DFT results

An O atom (neighbours Zn at 1.92 Å (which has 4 O), Zn at 1.96 Å (4 O), Zn at 2.01 Å (4 O), Ga at 2.08 Å (5 O)) in amorphous InGaZnO$_{4}$ with a low mass density of 5.53 g cm⁻³ (defect-free, quenched sample 6) was studied in HSE06 ΔSCF on r²SCAN geometries (remark: not checked against measurements; a learned potential made the glass), where its core-level O 1s binding-energy shift (relative to its element's mean in the defect-free film) equals -0.06 eV.